{"compound": "ZrSSe", "space_group": "No. 12", "method": "rVV10", "remark": "without LO-TO splitting", "highest Γ-point phonon frequency [cm^-1]": 298}
{"compound": "wurtzite boron phosphide", "method": "HISS", "calculated VBM–CBM gap [eV]": 2.05, "experiment": "BP (F-43m): band gap 2.0 eV (298 K)"}
{"compound": "SrFeCoSi2", "space_group": "No. 119", "method": "WC", "calculated VBM–CBM gap [eV]": 0.00}
{"compound": "Mo6N", "space_group": "No. 162", "method": "r2SCAN-L", "average volume per atom [Å3/atom]": 14.5}
{"compound": "NbCo4Ag", "space_group": "F-43m", "method": "PET-OMat-S (machine-learned potential)", "enthalpy of formation [eV/atom]": 0.02}
{"compound": "Ir5Pt", "space_group": "No. 65", "system": "(001) in-plane biaxial strain of -1%", "method": "PBEsol", "remark": "without LO-TO splitting", "highest Γ-point phonon frequency [cm^-1]": 205}
{"compound": "Cs2SrCaH6", "space_group": "No. 225", "method": "BEEF-vdW", "calculated Eg^dir [eV]": 3.337}
{"compound": "Sr2Cu2GeSi", "space_group": "No. 99", "method": "optB86b-vdW", "enthalpy of formation [eV/atom]": -0.39}